Relaxed structures from a DFT study of La on Hf's site next to Zr on Hf's site in HfO2 (P21/c)

They can include metastable forms and reference structures, such as a clean host or a free molecule. Learned potentials proposed many of the starting structures, and made any amorphous part.

A periodic cell (Hf46LaO96Zr, charge -1), relaxed in HSE06:
144
Lattice="-4.2489 10.3633 -5.2169 4.2489 10.3633 5.2169 11.0918 -5.1816 -5.2374" pbc="T T T"
La 7.775 5.318 -8.982
O 6.06 6.596 -7.852
O 6.512 3.717 -7.675
O 6.682 9.052 -7.74
O 8.472 0.869 -7.045
O 3.325 6.014 -7.016
O 8.471 11.244 -7.037
O 8.549 6.073 -6.857
Hf 5.09 10.135 -6.762
Hf 5.069 4.966 -6.742
Hf 7.289 2.353 -6.306
Hf 7.297 7.546 -6.3
Hf 2.2 7.554 -6.319
O 8.992 -1.687 -6.032
O 3.902 3.449 -6.025
O 9.016 3.444 -6.039
O 3.922 8.62 -6.044
O -1.229 8.659 -6.003
O 9.019 8.661 -6.028
O 10.774 -3.843 -5.475
O 10.852 1.272 -5.351
O 5.729 1.25 -5.338
O 0.644 6.418 -5.348
O 5.728 6.421 -5.3
O 10.881 6.452 -5.315
O 0.629 11.607 -5.333
O 5.713 11.608 -5.345
O 10.841 11.575 -5.349
O 6.218 3.923 -5.101
O 1.115 9.094 -5.121
O 6.213 9.106 -5.122
O -2.162 12.304 -4.458
O 8.037 1.717 -4.407
O 2.924 6.924 -4.412
O 8.009 6.956 -4.362
O 2.921 12.095 -4.414
O 8.007 12.073 -4.434
Hf 9.773 -2.378 -4.152
Hf 9.756 2.806 -4.154
Hf 9.707 13.131 -4.163
Hf 4.656 2.809 -4.138
Hf -0.412 7.948 -4.137
Hf 4.653 7.986 -4.141
Hf 9.758 7.991 -4.144
Zr -0.44 13.201 -4.149
Hf 4.645 13.159 -4.148
Hf 6.87 0.206 -3.697
Hf 11.988 0.225 -3.715
Hf 1.776 5.39 -3.704
Hf 6.869 5.399 -3.701
Hf 11.977 5.412 -3.71
Hf 1.754 10.566 -3.684
Hf 6.856 10.563 -3.705
Hf 11.983 10.572 -3.723
Hf 6.868 15.757 -3.715
O 8.591 -0.873 -3.426
O 3.506 4.344 -3.45
O 8.592 4.329 -3.44
O 3.508 9.52 -3.439
O 8.588 9.505 -3.427
O 3.488 14.683 -3.435
O 8.583 14.691 -3.445
O -1.379 9.463 -3.334
O 10.403 11.637 -2.755
O 5.303 1.332 -2.725
O 10.404 1.335 -2.744
O 0.201 6.506 -2.722
O 5.307 6.53 -2.717
O 10.397 6.514 -2.732
O 0.215 11.71 -2.7
O 5.31 11.697 -2.735
O 5.299 16.883 -2.739
O 5.787 -1.339 -2.506
O 5.795 3.843 -2.508
O 10.881 3.847 -2.523
O 0.677 3.866 -2.513
O 0.829 9.015 -2.46
O 5.796 9.027 -2.509
O 10.896 9.014 -2.517
O 0.691 14.232 -2.488
O 5.787 14.201 -2.513
O 7.606 0.848 -1.805
O 2.485 0.854 -1.783
O 7.594 6.025 -1.787
O 2.515 6.051 -1.816
O 12.707 6.063 -1.839
O 2.522 11.242 -1.806
O 7.609 11.224 -1.811
O 2.517 16.406 -1.807
Hf 4.215 -0.22 -1.522
Hf -0.901 4.973 -1.522
Hf 4.249 4.985 -1.539
Hf 9.326 4.967 -1.538
Hf -0.849 10.14 -1.471
Hf 9.333 10.147 -1.545
Hf 4.227 10.153 -1.536
Hf -0.902 15.327 -1.524
Hf 4.232 15.323 -1.541
Hf 1.34 2.416 -1.113
Hf 6.44 2.367 -1.093
Hf 11.519 2.375 -1.116
Hf 1.355 7.552 -1.084
Hf 6.443 7.562 -1.091
Hf 11.549 7.563 -1.096
Hf 1.335 12.746 -1.085
Hf 6.443 12.737 -1.094
Hf 1.311 17.912 -1.1
O 3.095 3.482 -0.883
O 8.166 3.435 -0.835
O 13.166 3.497 -0.827
O 3.081 8.634 -0.808
O 8.166 8.629 -0.822
O 3.059 13.823 -0.817
O 4.877 6.448 -0.107
O 9.98 6.438 -0.127
O 4.883 11.619 -0.132
O 0.104 19.321 -0.042
O 5.39 3.947 0.093
O 10.445 3.927 0.097
O 0.233 3.958 0.095
O 0.242 9.109 0.124
O 5.376 9.115 0.095
O 10.463 9.11 0.1
O 0.253 14.273 0.115
O 5.366 14.283 0.102
O 2.075 6.924 0.814
O 7.179 6.918 0.806
O 12.284 6.913 0.794
O 2.089 12.081 0.8
O 7.181 12.094 0.811
O 2.057 17.286 0.808
Hf 3.803 7.994 1.078
Hf 8.902 7.989 1.075
Hf 3.795 13.17 1.075
Hf 6.015 5.402 1.524
Hf 6.008 10.579 1.514
O 2.652 4.383 1.781
O 2.606 9.497 1.791
O 7.736 9.5 1.801
O 2.617 14.675 1.802
O 4.452 6.531 2.5
O 4.455 11.702 2.452
O 4.933 9.037 2.679
Hf 3.327 10.142 3.664

A periodic cell (Hf46LaO96Zr, charge +2, net moment 3 μB), relaxed in HSE06:
144
Lattice="-4.2489 10.3633 -5.2169 4.2489 10.3633 5.2169 11.0918 -5.1816 -5.2374" pbc="T T T"
La 7.861 5.273 -8.995
O 6.13 6.553 -7.895
O 6.574 3.736 -7.705
O 6.678 9.05 -7.74
O 8.506 11.301 -7.077
O 8.466 0.857 -7.029
O 3.354 6.013 -7.031
O 8.548 6.042 -6.88
Hf 5.065 10.099 -6.758
Hf 5.092 4.969 -6.75
Hf 7.296 2.355 -6.286
Hf 2.215 7.548 -6.334
Hf 7.302 7.546 -6.309
O 9.024 -1.728 -6.055
O 9.034 3.451 -6.051
O 3.923 3.447 -6.031
O 3.921 8.602 -6.042
O -1.274 8.678 -5.978
O 9.018 8.671 -6.027
O 10.884 -3.84 -5.441
O 0.636 6.413 -5.358
O 5.737 1.242 -5.323
O 10.839 1.274 -5.338
O 5.736 6.424 -5.318
O 10.89 6.468 -5.275
O 0.618 11.62 -5.309
O 5.692 11.584 -5.342
O 10.824 11.576 -5.336
O 6.233 3.924 -5.114
O 1.109 9.083 -5.132
O 6.214 9.092 -5.121
O 8.021 12.05 -4.475
O 8.035 1.727 -4.396
O 2.921 6.912 -4.421
O 8.029 6.945 -4.382
O 2.911 12.108 -4.41
Hf 9.785 -2.396 -4.151
Hf -0.407 7.838 -4.232
O -2.231 12.533 -4.236
Hf 4.671 2.802 -4.139
Hf 9.74 2.817 -4.145
Hf 4.654 7.975 -4.136
Hf 9.756 7.994 -4.122
Hf 9.713 13.093 -4.087
Zr -0.292 13.2 -4.129
Hf 4.648 13.159 -4.136
Hf 6.87 0.196 -3.694
Hf 11.921 0.234 -3.727
Hf 1.805 5.377 -3.703
Hf 6.875 5.403 -3.708
Hf 11.997 5.397 -3.673
Hf 6.858 10.549 -3.694
Hf 1.767 10.582 -3.7
Hf 11.976 10.558 -3.701
Hf 6.873 15.753 -3.711
O 8.589 14.659 -3.46
O 8.597 -0.886 -3.436
O 3.514 4.329 -3.433
O 8.611 4.353 -3.448
O 3.471 9.493 -3.427
O 8.589 9.497 -3.41
O 3.491 14.689 -3.436
O -1.133 9.529 -3.333
O 5.301 1.327 -2.708
O 10.381 1.318 -2.737
O 0.218 6.519 -2.72
O 5.311 6.523 -2.723
O 10.429 6.516 -2.706
O 10.402 11.648 -2.727
O 0.23 11.742 -2.671
O 5.304 11.69 -2.735
O 5.308 16.875 -2.731
O 5.789 -1.343 -2.508
O 5.814 3.841 -2.513
O 10.88 3.823 -2.508
O 0.685 3.861 -2.519
O 5.783 9.026 -2.508
O 10.906 9.024 -2.512
O 0.716 9.076 -2.456
O 5.791 14.195 -2.519
O 0.673 14.26 -2.495
O 7.603 0.831 -1.8
O 2.519 6.035 -1.808
O 7.602 6.034 -1.788
O 12.732 6.024 -1.79
O 2.507 11.231 -1.805
O 7.617 11.233 -1.817
O 2.51 16.417 -1.787
O 2.461 0.858 -1.684
Hf 4.239 15.313 -1.556
Hf 4.22 -0.216 -1.514
Hf -0.916 4.972 -1.53
Hf 4.27 4.985 -1.541
Hf 9.329 4.977 -1.533
Hf 9.33 10.142 -1.526
Hf 4.222 10.158 -1.532
Hf -0.897 15.328 -1.486
Hf -0.849 10.199 -1.354
Hf 11.417 2.307 -1.125
Hf 6.468 2.371 -1.114
Hf 1.364 2.494 -1.117
Hf 1.352 7.507 -1.056
Hf 6.45 7.567 -1.093
Hf 11.551 7.564 -1.079
Hf 6.455 12.74 -1.092
Hf 1.35 12.751 -1.065
Hf 1.287 17.911 -1.115
O 8.197 3.421 -0.842
O 3.14 3.454 -0.847
O 13.11 3.568 -0.822
O 3.026 8.65 -0.801
O 8.162 8.642 -0.801
O 3.062 13.819 -0.823
O 9.986 6.428 -0.107
O 4.882 6.455 -0.11
O 4.889 11.625 -0.126
O 0.013 19.324 -0.069
O 10.485 3.902 0.091
O 0.231 3.976 0.078
O 5.432 3.966 0.094
O 5.354 9.123 0.095
O 10.477 9.095 0.101
O 0.251 14.28 0.116
O 5.372 14.292 0.093
O 0.256 9.11 0.155
O 2.092 6.854 0.787
O 7.179 6.939 0.817
O 12.309 6.896 0.795
O 2.102 12.072 0.818
O 7.185 12.098 0.828
O 2.002 17.353 0.844
Hf 3.804 7.99 1.068
Hf 8.911 7.989 1.085
Hf 3.807 13.177 1.058
Hf 6.038 5.433 1.525
Hf 6.027 10.575 1.511
O 2.575 4.261 1.751
O 2.613 9.466 1.838
O 7.737 9.51 1.827
O 2.636 14.708 1.777
O 4.424 6.518 2.497
O 4.468 11.71 2.459
O 4.956 9.036 2.675
Hf 3.425 10.248 3.627

A periodic cell (Hf46LaO96Zr, charge +1, net moment 2 μB), relaxed in HSE06:
144
Lattice="-4.2489 10.3633 -5.2169 4.2489 10.3633 5.2169 11.0918 -5.1816 -5.2374" pbc="T T T"
La 7.859 5.297 -8.985
O 6.12 6.562 -7.884
O 6.57 3.749 -7.706
O 6.67 9.05 -7.743
O 8.484 11.23 -7.082
O 8.462 0.867 -7.04
O 3.347 6.019 -7.027
O 8.545 6.044 -6.86
Hf 5.084 4.961 -6.753
Hf 5.085 10.133 -6.757
Hf 7.285 2.362 -6.304
Hf 2.22 7.556 -6.34
Hf 7.292 7.55 -6.306
O 9.029 3.452 -6.055
O 9.005 -1.71 -6.047
O 3.908 3.446 -6.023
O 3.924 8.621 -6.046
O -1.251 8.653 -5.999
O 9.021 8.654 -6.036
O 10.85 -3.858 -5.439
O 0.643 6.41 -5.366
O 10.838 11.567 -5.352
O 5.729 1.251 -5.333
O 10.83 1.272 -5.347
O 5.728 6.428 -5.315
O 10.884 6.466 -5.281
O 0.612 11.616 -5.317
O 5.714 11.607 -5.345
O 6.224 3.925 -5.115
O 1.113 9.087 -5.136
O 6.213 9.101 -5.123
O 8.02 12.057 -4.451
O 8.03 1.731 -4.405
O 2.916 6.919 -4.421
O 8.013 6.953 -4.374
O 2.908 12.104 -4.42
Hf 9.775 -2.397 -4.154
Hf -0.405 7.834 -4.242
O -2.246 12.546 -4.241
Hf 9.708 13.139 -4.16
Hf 4.656 13.156 -4.153
Hf 4.66 2.799 -4.142
Hf 9.739 2.818 -4.141
Hf 4.651 7.979 -4.141
Hf 9.748 7.996 -4.127
Zr -0.304 13.194 -4.144
Hf 6.874 0.2 -3.703
Hf 11.909 0.231 -3.724
Hf 1.798 5.377 -3.708
Hf 6.866 5.403 -3.708
Hf 11.993 5.41 -3.677
Hf 1.763 10.583 -3.706
Hf 6.851 10.564 -3.704
Hf 11.964 10.565 -3.71
Hf 6.872 15.753 -3.716
O 8.599 -0.874 -3.436
O 3.509 4.335 -3.441
O 8.6 4.35 -3.449
O 3.467 9.495 -3.43
O 8.583 9.504 -3.421
O 3.488 14.685 -3.444
O 8.584 14.674 -3.435
O -1.141 9.521 -3.338
O 5.298 1.323 -2.716
O 10.396 1.341 -2.742
O 0.215 6.518 -2.727
O 5.3 6.523 -2.724
O 10.407 6.524 -2.715
O 0.221 11.738 -2.681
O 5.293 11.689 -2.735
O 10.399 11.657 -2.748
O 5.304 16.878 -2.739
O 5.787 -1.341 -2.516
O 5.802 3.839 -2.518
O 10.881 3.849 -2.512
O 0.679 3.865 -2.518
O 5.775 9.026 -2.51
O 10.898 9.027 -2.519
O 0.713 9.073 -2.462
O 5.789 14.192 -2.518
O 0.668 14.253 -2.508
O 7.605 0.84 -1.807
O 2.508 6.03 -1.807
O 7.591 6.032 -1.789
O 12.725 6.062 -1.823
O 2.5 11.229 -1.81
O 7.602 11.228 -1.812
O 2.509 16.41 -1.801
O 2.454 0.845 -1.677
Hf 4.235 15.31 -1.563
Hf 4.215 -0.221 -1.524
Hf -0.927 4.97 -1.533
Hf 4.255 4.978 -1.543
Hf 9.327 4.976 -1.533
Hf 4.216 10.155 -1.533
Hf 9.326 10.154 -1.54
Hf -0.905 15.325 -1.496
Hf -0.853 10.194 -1.356
Hf 6.463 2.37 -1.12
Hf 11.53 2.374 -1.114
Hf 1.328 2.469 -1.126
Hf 1.342 7.506 -1.06
Hf 6.443 7.567 -1.097
Hf 11.544 7.564 -1.092
Hf 6.444 12.736 -1.089
Hf 1.346 12.755 -1.072
Hf 1.284 17.909 -1.118
O 3.126 3.438 -0.868
O 8.177 3.428 -0.849
O 13.186 3.487 -0.828
O 3.023 8.64 -0.812
O 8.157 8.644 -0.811
O 3.059 13.819 -0.829
O 9.979 6.44 -0.117
O 4.874 6.452 -0.115
O 4.877 11.62 -0.126
O 0.121 19.333 -0.024
O 10.452 3.922 0.096
O 0.217 3.969 0.073
O 5.42 3.962 0.086
O 0.25 9.108 0.149
O 5.344 9.121 0.098
O 10.467 9.108 0.096
O 0.246 14.276 0.112
O 5.364 14.288 0.096
O 2.078 6.859 0.79
O 7.174 6.939 0.81
O 12.298 6.901 0.79
O 2.093 12.082 0.8
O 7.17 12.095 0.836
O 2.026 17.324 0.828
Hf 3.791 7.989 1.07
Hf 8.906 7.995 1.076
Hf 3.798 13.168 1.068
Hf 6.034 5.429 1.518
Hf 5.997 10.577 1.527
O 2.576 4.261 1.725
O 2.606 9.483 1.805
O 7.722 9.509 1.823
O 2.623 14.697 1.783
O 4.42 6.509 2.486
O 4.46 11.713 2.465
O 4.926 9.023 2.681
Hf 3.341 10.143 3.677

A periodic cell (Hf46LaO96Zr, net moment 1 μB), relaxed in HSE06:
144
Lattice="-4.2489 10.3633 -5.2169 4.2489 10.3633 5.2169 11.0918 -5.1816 -5.2374" pbc="T T T"
La 7.855 5.284 -8.982
O 6.118 6.563 -7.873
O 6.547 3.721 -7.686
O 6.68 9.043 -7.733
O 8.477 0.867 -7.041
O 3.349 6.019 -7.023
O 8.471 11.243 -7.037
O 8.55 6.057 -6.855
Hf 5.092 10.14 -6.761
Hf 5.088 4.96 -6.749
Hf 7.296 2.352 -6.301
Hf 2.225 7.557 -6.334
Hf 7.293 7.55 -6.295
O 9.009 -1.703 -6.035
O 3.91 3.449 -6.025
O 9.028 3.454 -6.046
O 3.929 8.622 -6.044
O -1.256 8.674 -5.991
O 9.022 8.652 -6.023
O 10.81 -3.872 -5.441
O 0.649 6.406 -5.364
O 5.736 1.25 -5.334
O 10.848 1.262 -5.347
O 5.729 6.426 -5.306
O 10.887 6.471 -5.276
O 0.631 11.61 -5.331
O 5.714 11.609 -5.341
O 10.846 11.575 -5.348
O 6.226 3.923 -5.105
O 1.116 9.081 -5.13
O 6.213 9.104 -5.118
O 8.041 1.722 -4.404
O 2.919 6.917 -4.418
O 8.016 6.95 -4.364
O 2.923 12.1 -4.418
O 8.01 12.071 -4.43
O -2.143 12.285 -4.45
Hf -0.4 7.835 -4.243
Hf 9.71 13.131 -4.158
Hf 4.655 13.16 -4.151
Hf 9.788 -2.397 -4.147
Hf 4.663 2.802 -4.142
Hf 9.754 2.806 -4.137
Hf 4.646 7.987 -4.137
Hf 9.752 8.001 -4.125
Zr -0.433 13.216 -4.138
Hf 6.879 0.2 -3.696
Hf 11.981 0.21 -3.704
Hf 1.797 5.371 -3.697
Hf 6.868 5.401 -3.702
Hf 11.995 5.417 -3.677
Hf 1.744 10.606 -3.709
Hf 6.853 10.565 -3.701
Hf 11.972 10.564 -3.712
Hf 6.878 15.755 -3.714
O 8.601 -0.878 -3.428
O 3.513 4.336 -3.44
O 8.601 4.338 -3.444
O 3.46 9.501 -3.431
O 8.584 9.506 -3.417
O 3.488 14.683 -3.438
O 8.59 14.682 -3.438
O -1.142 9.49 -3.311
O 5.306 1.327 -2.723
O 10.407 1.334 -2.74
O 0.219 6.523 -2.726
O 5.305 6.529 -2.72
O 10.405 6.523 -2.713
O 10.403 11.64 -2.748
O 0.21 11.742 -2.675
O 5.298 11.693 -2.734
O 5.31 16.88 -2.737
O 5.791 -1.34 -2.511
O 5.801 3.842 -2.51
O 10.882 3.849 -2.51
O 0.68 3.866 -2.509
O 5.774 9.03 -2.51
O 10.901 9.024 -2.511
O 0.725 9.082 -2.452
O 5.792 14.196 -2.516
O 0.697 14.253 -2.481
O 7.608 0.845 -1.804
O 2.492 0.855 -1.783
O 2.516 6.048 -1.808
O 7.592 6.028 -1.787
O 12.719 6.063 -1.82
O 2.503 11.243 -1.815
O 7.605 11.224 -1.808
O 2.522 16.417 -1.8
Hf 4.234 15.31 -1.56
Hf 4.222 -0.217 -1.529
Hf -0.905 4.961 -1.52
Hf 4.259 4.982 -1.532
Hf 9.326 4.973 -1.532
Hf 4.211 10.159 -1.539
Hf 9.33 10.151 -1.536
Hf -0.907 15.325 -1.517
Hf -0.852 10.202 -1.354
Hf 1.349 2.414 -1.105
Hf 6.447 2.372 -1.102
Hf 11.524 2.377 -1.109
Hf 1.344 7.514 -1.056
Hf 6.441 7.565 -1.092
Hf 11.549 7.566 -1.086
Hf 6.446 12.737 -1.091
Hf 1.342 12.766 -1.078
Hf 1.286 17.911 -1.119
O 3.095 3.487 -0.871
O 8.172 3.434 -0.838
O 13.179 3.491 -0.821
O 8.161 8.634 -0.818
O 3.026 8.653 -0.812
O 3.067 13.821 -0.819
O 9.984 6.439 -0.118
O 4.871 6.453 -0.109
O 4.88 11.621 -0.129
O 0.117 19.325 -0.03
O 0.24 3.946 0.102
O 10.45 3.927 0.101
O 5.395 3.952 0.094
O 5.349 9.115 0.09
O 10.466 9.108 0.1
O 0.25 14.275 0.124
O 5.371 14.285 0.102
O 0.247 9.114 0.152
O 2.07 6.906 0.8
O 7.176 6.922 0.806
O 12.295 6.909 0.797
O 2.096 12.084 0.805
O 7.183 12.092 0.812
O 2.038 17.316 0.821
Hf 3.797 7.998 1.074
Hf 8.903 7.985 1.075
Hf 3.803 13.169 1.079
Hf 6.016 5.409 1.524
Hf 6.008 10.58 1.516
O 2.646 4.376 1.791
O 2.606 9.49 1.806
O 7.731 9.493 1.808
O 2.626 14.693 1.792
O 4.443 6.536 2.495
O 4.458 11.703 2.464
O 4.931 9.036 2.68
Hf 3.338 10.141 3.68

A periodic cell (Hf46LaO96Zr, charge -1), relaxed in HSE06:
144
Lattice="-4.2489 10.3633 -5.2169 4.2489 10.3633 5.2169 11.0918 -5.1816 -5.2374" pbc="T T T"
La 7.778 5.318 -8.98
O 6.063 6.595 -7.85
O 6.515 3.717 -7.674
O 6.685 9.052 -7.739
O 8.476 0.869 -7.044
O 3.328 6.014 -7.015
O 8.474 11.244 -7.036
O 8.552 6.073 -6.856
Hf 5.093 10.135 -6.76
Hf 5.072 4.966 -6.74
Hf 7.293 2.352 -6.305
Hf 7.301 7.546 -6.298
Hf 2.203 7.554 -6.318
O 8.995 -1.687 -6.031
O 3.905 3.449 -6.024
O 9.019 3.444 -6.038
O 3.925 8.62 -6.043
O -1.226 8.659 -6.001
O 9.022 8.661 -6.027
O 10.778 -3.843 -5.474
O 5.732 1.25 -5.337
O 10.855 1.271 -5.35
O 0.648 6.418 -5.346
O 5.731 6.421 -5.298
O 10.885 6.451 -5.314
O 0.632 11.607 -5.331
O 5.716 11.607 -5.344
O 10.844 11.575 -5.347
O 6.221 3.923 -5.099
O 1.118 9.094 -5.12
O 6.216 9.105 -5.12
O -2.159 12.304 -4.457
O 8.04 1.717 -4.406
O 2.927 6.924 -4.411
O 8.013 6.955 -4.36
O 2.924 12.095 -4.412
O 8.01 12.073 -4.433
Hf 9.776 -2.378 -4.15
Hf 9.759 2.806 -4.152
Hf 9.71 13.131 -4.162
Hf 4.659 2.809 -4.137
Hf -0.409 7.947 -4.136
Hf 4.657 7.985 -4.14
Hf 9.762 7.991 -4.142
Zr -0.437 13.2 -4.147
Hf 4.649 13.159 -4.146
Hf 6.873 0.206 -3.695
Hf 11.992 0.224 -3.714
Hf 1.779 5.39 -3.702
Hf 6.872 5.399 -3.7
Hf 11.98 5.411 -3.708
Hf 1.757 10.565 -3.683
Hf 6.86 10.562 -3.703
Hf 11.986 10.572 -3.721
Hf 6.872 15.757 -3.714
O 8.594 -0.873 -3.424
O 3.509 4.344 -3.448
O 8.596 4.329 -3.438
O 3.511 9.52 -3.438
O 8.591 9.504 -3.425
O 3.491 14.683 -3.433
O 8.586 14.691 -3.443
O -1.376 9.462 -3.332
O 10.406 11.637 -2.754
O 5.306 1.332 -2.724
O 10.408 1.335 -2.743
O 0.204 6.506 -2.72
O 5.311 6.53 -2.716
O 10.4 6.513 -2.731
O 0.218 11.709 -2.699
O 5.313 11.697 -2.734
O 5.302 16.883 -2.738
O 5.79 -1.339 -2.504
O 5.798 3.842 -2.507
O 10.884 3.847 -2.522
O 0.68 3.865 -2.512
O 0.832 9.015 -2.458
O 5.799 9.027 -2.507
O 10.899 9.013 -2.515
O 0.694 14.232 -2.486
O 5.791 14.2 -2.511
O 7.609 0.847 -1.804
O 2.489 0.854 -1.782
O 7.597 6.025 -1.785
O 2.518 6.051 -1.814
O 12.71 6.063 -1.837
O 2.526 11.242 -1.804
O 7.612 11.224 -1.809
O 2.52 16.406 -1.805
Hf 4.218 -0.22 -1.52
Hf -0.897 4.973 -1.52
Hf 4.252 4.985 -1.537
Hf 9.329 4.967 -1.536
Hf -0.845 10.14 -1.47
Hf 9.336 10.146 -1.543
Hf 4.23 10.153 -1.534
Hf -0.899 15.327 -1.522
Hf 4.235 15.323 -1.54
Hf 1.344 2.416 -1.111
Hf 6.443 2.367 -1.092
Hf 11.522 2.375 -1.115
Hf 1.358 7.552 -1.083
Hf 6.446 7.562 -1.089
Hf 11.552 7.563 -1.095
Hf 1.338 12.746 -1.083
Hf 6.446 12.737 -1.093
Hf 1.315 17.912 -1.099
O 3.098 3.482 -0.882
O 8.17 3.434 -0.834
O 13.169 3.497 -0.826
O 3.085 8.634 -0.806
O 8.169 8.629 -0.821
O 3.063 13.823 -0.815
O 4.88 6.447 -0.106
O 9.984 6.438 -0.125
O 4.886 11.619 -0.131
O 0.107 19.321 -0.041
O 5.393 3.947 0.094
O 10.448 3.926 0.099
O 0.237 3.957 0.096
O 0.245 9.109 0.126
O 5.379 9.115 0.096
O 10.466 9.11 0.102
O 0.256 14.273 0.117
O 5.369 14.283 0.104
O 2.078 6.923 0.815
O 7.182 6.918 0.808
O 12.287 6.913 0.795
O 2.092 12.081 0.801
O 7.184 12.094 0.812
O 2.06 17.286 0.809
Hf 3.806 7.994 1.079
Hf 8.905 7.989 1.076
Hf 3.798 13.17 1.077
Hf 6.019 5.402 1.526
Hf 6.011 10.578 1.516
O 2.655 4.383 1.783
O 2.609 9.497 1.792
O 7.739 9.499 1.803
O 2.62 14.674 1.803
O 4.455 6.53 2.501
O 4.459 11.701 2.453
O 4.936 9.037 2.681
Hf 3.331 10.141 3.666
